Computed values

DFT (LDA) run on La2GeI2 (R-3m) finished: bulk modulus = 26 GPa
DFT (r2SCAN) run on monoclinic Si4TiV (P21/m) finished: theoretical band gap = 0.00 eV
DFT (LDA) run on tetragonal BiNaO6Ti2 (I-42m) (remark: doubtful: it includes the strain energy of another functional's geometry) finished: formation energy = -2.71 eV/atom
PBE0 run on monoclinic GeMg2N4Si (Pc), uniaxially strained by +1.5% along [100] finished: theoretical band gap = 5.77 eV
PBE+D3(BJ) run on hexagonal NbSe8Sn3 (P-6m2) finished: density of states within about 0.4 eV of the Fermi level = 0.502 states/eV per atom
PET-OMat-S (machine-learned potential) run on orthorhombic Cu2NbZr (Pmma) finished: bulk modulus = 132 GPa
PBE+D3(BJ) run on trigonal MoReSe8W2 (P3m1), uniaxially strained by -2% along [1-100] finished: lattice constant a = 3.226 Å, lattice constant c = 25.50 Å, density = 9.162 g/cm³, mean distance to the nearest neighbour = 2.517 Å, shortest distance from Se to its first shell of neighbours = 2.511 Å, longest distance from Se to its first shell of neighbours = 2.533 Å
SevenNet-l3i5 (machine-learned potential) run on cubic Ru3Sb (Pm-3m) finished: bulk modulus = 254 GPa
DFT (PBEsol) run on monoclinic CoMnSn2 (P2/m) finished: mean distance from the Mn site to its 10 nearest neighbours = 2.636 Å
DFT (PBE) run on hexagonal WO3 (P6/mmm) finished: transverse speed of sound in a polycrystal = 4.243 km/s, elastic Debye temperature = 562.9 K [measured: WO3 (phase not stated): Debye temperature = 380 K (1 to 55 K, calorimetric, heat capacity)]
PET-OMAD-S (machine-learned potential) run on rhombohedral CdSSe4Zn4 (R3m), uniaxially strained by -0.75% along [0001] finished: volume = 22.7 Å³/atom
DFT (LDA) run on rhombohedral GaInO3 (R32), +2% isotropic strain within the (0001) plane (remark: doubtful) finished: hole mass (harmonic mean over directions) = 2.506 m_e
DFT (r2SCAN) run on Li2HCl (R-3m) finished: volume = 13.2 Å³/atom
DFT (LDA) run on tetragonal O6PbSr2Zr (P4/mmm), lattice fixed to that of Ba2ZrPbO6 finished: shear modulus (Hill average) = 72.38 GPa, Young's modulus (Hill average) = 183.0 GPa, elastic constant C11 = 222.9 GPa, elastic constant C12 = 103.5 GPa, elastic constant C13 = 62.91 GPa
DFT (PBEsol) run on trirutile Fe2O6Te, NSP calculation (remark: doubtful) finished: energy relative to the ferromagnetic start = 150.7 meV per Fe atom
SevenNet-0 (machine-learned potential) run on NaThCuS3 (Cmcm) (remark: without LO-TO splitting) finished: highest zone-center phonon = 301 cm-1
DFT (r2SCAN) run on trigonal C5Ge3Si4Sn4 (P3m1) (remark: doubtful: it includes the strain energy of another functional's geometry) finished: formation energy = 0.38 eV/atom
DFT (PBE) run on trigonal Al6As3PSb2 (P3m1), at p = 6 GPa finished: hole mass (harmonic mean over directions) = 0.284 m_e
DFT (PBEsol) run on trigonal As3GaIn2 (P3m1), +3% isotropic strain within the (0001) plane finished: energy relative to the unstrained cell = 16.61 meV/atom, mean in-plane stress, positive in tension = 3.242 GPa
revPBE run on 1T-PdSe2, at p = 3 GPa finished: density of states within about 0.2 eV of the Fermi level = 0.407 states/eV per atom, mean Fermi velocity = 5.738 10⁵ m/s
DFT (PBEsol) run on monoclinic AsIn2P (Pm), +1% isotropic strain within the (001) plane finished: lattice constant a = 7.400 Å, lattice constant b = 4.273 Å, lattice constant c = 10.30 Å, density = 5.131 g/cm³, mean distance to the nearest neighbour = 2.582 Å, shortest distance from In to its first shell of neighbours = 2.551 Å
DFT (PBE) run on Y6TaNbO14 (C2/m), +0.75% biaxial strain in the (010) plane (remark: doubtful) finished: electron effective mass = 2.56 m_e
DFT (PBEsol) run on orthorhombic Cd2MgS3 (Cmc21) finished: static dielectric constant = 8.4
rigid-ion Morse (force field) run on cubic BaO3Sn, +2% isotropic strain within the (111) plane finished: energy relative to the unstrained cell = 10.62 meV/atom, mean in-plane stress, positive in tension = 5.881 GPa